Compound  System  Functional  Remark  Result
thermal ALD of Rh on Rh(111) from Rh(C2H4)2(acac), then N2O  doses: 10 Pa for 2 s then 100 Pa for 10 s, with 5 s purges, acac: acetylacetonate  a mean-field microkinetic model on optB88-vdW//rev-vdW-DF2 (worse than guessing on published processes)  this model missed its lab check; the model has no sink for the precursor's carbon, so any that stays limits growth; self-limited growth  net Rh growth per cycle (300 °C) 3.0 atoms/nm²; net Rh growth per cycle (400 °C) 4.4 atoms/nm²
[RhCl(CO)$_2$]2/purge/SiH$_2$Cl$_2$/purge sequence for thermal RhSi ALD on MnP-structured RhSi(011) with Si termination (cell axes b < a < c)  doses: 10 Pa for 2 s then 100 Pa for 10 s, with 5 s purges  a mean-field microkinetic model on optB88-vdW//rev-vdW-DF2 (worse than guessing on published processes)  this model missed its lab check; growth from the precursor alone may be false; the model has no sink for the precursor's carbon, so any that stays limits growth; some by-products' volatility is assumed; saturation is unsure, as dense layers rebuild the surface; self-limited growth, off the film's composition, with solid C favoured  net Rh growth per cycle (100 °C) 0.78 atoms/nm²; net Si growth per cycle (100 °C) 0.00 atoms/nm²